{"formula": "In4NP2Sb", "sg": "P3m1", "xc": "DFT-HSE06", "theoretical band-gap energy [eV]": 0.0}
{"formula": "ScTiFe2", "sg": "P4/mmm", "xc": "OFR2", "mean density of states in a window of roughly ±0.2 eV centred on EF [states/eV per atom]": 0.881, "average vF [10⁵ m/s]": 3.035, "spin polarization ratio near the Fermi energy [%]": -32.07, "highest spin moment of any atom [μB]": 0.216}
{"formula": "V2Ir", "sg": "Fd-3m", "xc": "MACE-MPA-0 (machine-learned potential)", "enthalpy of formation [eV per atom]": -0.3}
{"formula": "CsRbPtCl4Br2", "sg": "I-4m2", "xc": "DFT-PBEsol", "enthalpy of formation [eV per atom]": -1.3}
{"formula": "D022 zirconium trialuminide", "xc": "DFT-HSE06", "volume [A^3/atom]": 17}
{"formula": "Zr3Co8In", "sg": "P3m1", "case": "spins ferromagnetic", "xc": "DFT-r2SCAN", "cell parameter a [angstrom]": 4.889, "unit-cell edge length c [angstrom]": 8.082, "mass density [g cm⁻³]": 8.534, "average nearest-neighbor distance ⟨dNN⟩ [angstrom]": 2.567}
{"formula": "Ru21B6Sn2", "sg": "Fm-3m", "xc": "MACE-MPA-0 (machine-learned potential)", "volume [A^3/atom]": 13}
{"formula": "BaPdZn3", "sg": "Pm-3m", "xc": "LDA+SOC", "enthalpy of formation [eV per atom]": -0.3}
{"formula": "Cs3TaSe4", "sg": "I-42m", "xc": "DFT-PBEsol", "theoretical minimum vertical band gap [eV]": 2.237}
{"formula": "Co2Ni9As", "sg": "P4/mmm", "xc": "DFT-r2SCAN", "magnetic moment [μ_B/atom]": 0.8}
{"formula": "WO3", "sg": "Pbcn", "case": "-1% biaxial strain in the (001) plane", "xc": "DFT-HSE06", "largest W–ligand distance in the first coordination shell [angstrom]": 2.107}
{"formula": "Rb2O8IBr", "sg": "I-4m2", "case": "P = 10 GPa", "xc": "HSEsol", "theoretical minimum vertical band gap [eV]": 4.643}
{"formula": "Ca2IrAlO6", "sg": "C2/m", "xc": "DFT (LDA)", "remark": "doubtful: it includes the strain energy of another functional's geometry", "enthalpy of formation [eV per atom]": -2.8}
{"formula": "KRbCd2Ru2Cl12", "sg": "C2", "xc": "PET-OMat-S (machine-learned potential)", "remark": "without LO-TO splitting", "highest phonon wavenumber at q = 0 (without LO–TO splitting) [cm^-1]": 294}
{"formula": "silicon tetrabromide", "sg": "I-43m", "case": "P = 0.5 GPa", "xc": "DFT (LDA)", "conduction-band effective mass [m₀]": 1.12}
{"formula": "Cs2Li2RhO4", "sg": "Immm", "case": "biaxially strained by +3% in the (001) plane", "xc": "DFT-r2SCAN", "magnetic moment [μ_B/atom]": 0.1}
{"formula": "C2H3P", "sg": "Cmc21", "case": "P = 1.5 GPa", "xc": "HSE06+BSE", "EB of the lowest-lying direct exciton [eV]": 1.831}
{"formula": "Sn3SiC2", "sg": "P1", "case": "P = 5 GPa", "xc": "DFT-PBEsol", "mean density of states in a window of roughly ±0.2 eV centred on EF [states/eV per atom]": 0.190}
{"formula": "KLaTi2O6", "sg": "Amm2", "case": "started as Cm", "xc": "PBEsol+U", "volume [A^3/atom]": 12}
{"formula": "Pb3Cd2S5", "sg": "R3m", "xc": "rev-vdW-DF2", "volume [A^3/atom]": 27}
{"formula": "barium hexaboride", "sg": "Pm-3m", "xc": "DFT-HSE06", "theoretical minimum vertical band gap [eV]": 0.391, "VRH shear modulus G [GPa]": 139.3, "isotropic Young's modulus in the Voigt–Reuss–Hill (VRH) scheme [GPa]": 319.9, "elastic stiffness constant C11 [GPa]": 404.5, "elastic stiffness constant C12 [GPa]": 25.26, "elastic stiffness constant C44 [GPa]": 113.1, "lab value": "Young's modulus = 385 GPa (298 K)"}
{"formula": "Nb2WSi3C6", "sg": "P3m1", "case": "shear strain of +6.75% between the [11-20] and [0001] directions", "xc": "DFT-PBEsol", "remark": "doubtful: the average over energy may be far from the value at the Fermi level itself, and can even change the other way", "mean density of states in a window of roughly ±0.4 eV centred on EF [states/eV per atom]": 0.365}
{"formula": "C22H18O2", "sg": "P-1", "case": "P = 1 GPa", "xc": "HSE06+D3(BJ)", "theoretical minimum vertical band gap [eV]": 3.021}
{"formula": "Rb2K2Zn2SiGe", "sg": "Cm", "case": "Cm-type order, 67% pairs of dissimilar atoms", "xc": "PET-MAD-S 1.6 (machine-learned potential)", "bulk elastic modulus [GPa]": 16}